Q: What does transition-state theory on HSE06-D3(BJ)//r2SCAN+rVV10 give for the etch step (*Si)SiCl3 + *Ge-Cl → *Si-*Ge + SiCl4(g), where the two that stay were already bonded before the step (SiCl4 leaving, with a neighbour's Cl; once the site has reacted with 2 HCl) on Si0.5Ge0.5(100)-(2×1), with one Cl on each dimer atom (1.22 nm² cell) (remark: r2SCAN+rVV10 missed its lab check on barriers; includes the strain of a crowded layer; one random arrangement of the alloy)?
A: The log10 of the barrier-crossing rate constant in s⁻¹ at 25 °C is -8.9, the log10 of the barrier-crossing rate constant in s⁻¹ at 250 °C is 0.6 and the log10 of the barrier-crossing rate constant in s⁻¹ at 600 °C is 5.7.

Q: What does transition-state theory on ωB97M-V//r2SCAN+rVV10 give for the etch step (*Si)SiF3 → *SiF + SiF2(g) (SiF2 leaving) on Si(111), with one H on each top Si atom (1.15 nm² cell) (remark: r2SCAN+rVV10 missed its lab check on barriers; the products lie above the transition state)?
A: The log10 of the barrier-crossing rate constant in s⁻¹ at 25 °C is -22.3, the log10 of the barrier-crossing rate constant in s⁻¹ at 250 °C is -7.0 and the log10 of the barrier-crossing rate constant in s⁻¹ at 600 °C is 1.1.

Task: estimate the transition-state theory on HSE06-D3(BJ)//r2SCAN+rVV10 with a CCSD(T) cluster correction result for the etch step (*O)2Si(OH)2 + H2O(g) + NH3(g) → (*O)Si(OH)3 + *OH + NH3(g) (H2O breaking the Si-O back bond, with NH3 as the proton's relay) on geminal-silanol-terminated α-quartz SiO$_2$(0001) (9.7 OH nm⁻²) (periodic slab with a lateral area of 1.44 nm²) (remark: r2SCAN+rVV10 missed its lab check on barriers; the products lie above the transition state).
Answer: log10 of the rate constant in s⁻¹ for passage from the adsorbed state through the TS at 25 °C -13.5, log10 of the rate constant in s⁻¹ for passage from the adsorbed state through the TS at 250 °C -2.9 and log10 of the rate constant in s⁻¹ for passage from the adsorbed state through the TS at 600 °C 2.8

Task: estimate the transition-state theory on ωB97M-V//r2SCAN+rVV10 result for the reaction NH3(g) → NH2* + H* (dissociative adsorption) at two neighbouring top atoms (bare Si and bare Si) on otherwise H-covered (0001) surface of 4H-SiC (0.98 nm² slab cell) (remark: r2SCAN+rVV10 missed its lab check on barriers; a spin crossing wasn't calculated).
Answer: common logarithm of the rate constant in s⁻¹ for the adsorbed reactant to cross the barrier at 1100 °C 12.5, common logarithm of the rate constant in s⁻¹ for the adsorbed reactant to cross the barrier at 1350 °C 12.6 and common logarithm of the rate constant in s⁻¹ for the adsorbed reactant to cross the barrier at 1600 °C 12.7

Task: estimate the transition-state theory on HSE06-D3(BJ)//r2SCAN+rVV10 result for the reaction CH3* + H* → CH4(g) (recombinative desorption) at the two atoms of one dimer (Ge-CH3 and Ge-H) on Ge(001)-(2×1) with no spectator adsorbates around the reaction site (2.56 nm² slab cell) (remark: r2SCAN+rVV10 missed its lab check on barriers).
Answer: log₁₀ of the first-order rate constant for barrier crossing at 300 °C, in s⁻¹ -8.2, log₁₀ of the first-order rate constant for barrier crossing at 400 °C, in s⁻¹ -5.0 and log₁₀ of the first-order rate constant for barrier crossing at 500 °C, in s⁻¹ -2.6

Q: What does transition-state theory on r2SCAN+rVV10 give for the reaction O-Hf(NEtMe)3* + H2O → O-Hf(NEtMe)2(OH)* + HNEtMe (co-reactant's ligand exchange; following O-H* + Hf(NEtMe)4 → O-Hf(NEtMe)3* + HNEtMe; the grafted Hf is bonded to two O and one OH of the surface) on hydroxylated monoclinic ZrO2(001), with 7.5 bridging OH per nm² (1.07 nm² cell) (remark: this method missed its lab check on barriers; a higher saddle may lie on the way; the barrier may be largely the molecule's release from another site)?
A: The common logarithm of the rate constant in s⁻¹ for the adsorbed reactant to cross the barrier at 400 °C is 6.7.

Q: What does transition-state theory on ωB97M-V//r2SCAN+rVV10 give for the reaction N-H* + Hf(NMe2)4 → N-Hf(NMe2)3* + HNMe2 (first ligand exchange) on NH$_2$/NH-terminated β-Si$_3$N$_4$(0001) (6.0 NH$_2$ nm⁻², 6.0 NH nm⁻²) (1.50 nm² slab cell) (remark: r2SCAN+rVV10 missed its lab check on barriers)?
A: The common logarithm of the rate constant in s⁻¹ for the adsorbed reactant to cross the barrier at 100 °C is 2.6, the common logarithm of the rate constant in s⁻¹ for the adsorbed reactant to cross the barrier at 200 °C is 4.7, the common logarithm of the rate constant in s⁻¹ for the adsorbed reactant to cross the barrier at 300 °C is 6.1 and the common logarithm of the rate constant in s⁻¹ for the adsorbed reactant to cross the barrier at 400 °C is 7.1.

Q: What does transition-state theory on HSE06-D3(BJ)//r2SCAN+rVV10 give for the reaction N-H* + N-GaMe2* → (N)2GaMe* + CH4 (later ligand exchange; following N-H* + GaMe3 → N-GaMe2* + CH4; the grafted Ga is bonded to one N and one NH2 of the surface) on GaN(10$\bar{1}$0) fully covered by NH$_2$ on the top Ga sites and H on the top N sites, one per site (0.99 nm² slab cell) (remark: r2SCAN+rVV10 missed its lab check on barriers; a lower path may exist)?
A: The log₁₀ of the first-order rate constant for barrier crossing at 100 °C, in s⁻¹ is -10.6, the log₁₀ of the first-order rate constant for barrier crossing at 200 °C, in s⁻¹ is -5.7, the log₁₀ of the first-order rate constant for barrier crossing at 300 °C, in s⁻¹ is -2.5 and the log₁₀ of the first-order rate constant for barrier crossing at 400 °C, in s⁻¹ is -0.2.